Sr$_3$Tm$_2$Si$_5$ (No. 11) by r²SCAN -> E$_{form}$ -0.62 eV per atom